Simulation summary

At the DFT (r2SCAN) level, a Ga atom (bonded to 4 O; 3.52 Å from the defect) at an O vacancy (charge +2; the missing O was bonded to 3 Ga; nearest metals Ga at 2.6 Å, Ga at 2.8 Å, Ga at 2.8 Å, Ga at 3.0 Å and Ga at 3.2 Å) in Ga₂O₃ in the amorphous phase (remark: not checked against measurements; a learned potential made the glass; without the cell's charged background, about 0.2 eV higher per unit of positive charge; with the core hole its sign may differ) shows an initial-state Ga 1s core-level binding energy shift relative to the Ga average in the defect-free film of -0.06 eV and a Ga 1s binding energy shift in the initial-state approximation, relative to the same atom without the defect of -0.07 eV.
At the DFT (r2SCAN) level, a Ga atom (bonded to 4 O; 3.23 Å from the defect) at an O vacancy holding one H (charge +1; as H on metal; the missing O was bonded to 2 In and 1 Ga; nearest metals Ga at 1.9 Å, In at 2.1 Å, In at 2.5 Å, Ga at 3.3 Å and In at 3.7 Å) in low-density amorphous structure of InGaZnO₄ at 4.75 grams per cubic centimetre (remark: not checked against measurements; a learned potential made the glass; without the cell's charged background, about 0.2 eV higher per unit of positive charge; with the core hole its sign may differ) shows an initial-state Ga 1s core-level binding energy shift relative to the Ga average in the defect-free film of -0.04 eV and a Ga 1s binding energy shift in the initial-state approximation, relative to the same atom without the defect of 0.14 eV.
According to DFT (r2SCAN), a Ga atom (bonded to 4 O; 3.23 Å from the defect) at an O vacancy (charge 0; the missing O was bonded to 2 In and 1 Ga; nearest metals Ga at 1.5 Å, In at 1.7 Å, In at 2.7 Å, Ga at 3.1 Å and Ga at 3.2 Å) in a-InGaO (In:Ga = 1:1) (remark: not checked against measurements; a learned potential made the glass; with the core hole its sign may differ) has an initial-state Ga 1s core-level binding energy shift relative to the Ga average in the defect-free film of 0.06 eV and a Ga 1s binding energy shift in the initial-state approximation, relative to the same atom without the defect of 0.16 eV.
At the DFT (r2SCAN) level, a Ga atom (bonded to 4 O; 2.62 Å from the defect) at interstitial H (charge +1; as a hydroxyl; nearest metals Ga at 2.4 Å, In at 2.5 Å, Ga at 2.6 Å, In at 2.7 Å and Ga at 2.8 Å) in amorphous In-Ga oxide (In:Ga = 1:2) (remark: not checked against measurements; a learned potential made the glass; without the cell's charged background, about 0.2 eV higher per unit of positive charge; with the core hole its sign may differ) shows an initial-state Ga 1s core-level binding energy shift relative to the Ga average in the defect-free film of -0.38 eV and a Ga 1s binding energy shift in the initial-state approximation, relative to the same atom without the defect of 0.05 eV.